Calculated properties

According to DD-PBE0 on HSE06 geometries, the zirconium-zirconium pair (Zr<sub>Si</sub>–Zr<sub>Si</sub>) in α-quartz SiO<sub>2</sub> [P3<sub>2</sub>21] (charge +1, spin 1/2, about C1 symmetry) has a net spin on all the O atoms of 1.02 electrons, a net spin on all the Si atoms of 0.00 electrons and a net spin on all the Zr atoms of -0.02 electrons. According to DD-PBE0 on HSE06 geometries, rhodium replacing tin in tetragonal rutile SnO<sub>2</sub> (charge 0, spin 1/2, about D2h symmetry) has a net spin on all the O atoms of 0.29 electrons, a net spin on all the Rh atoms of 0.72 electrons and a net spin on all the Sn atoms of -0.01 electrons.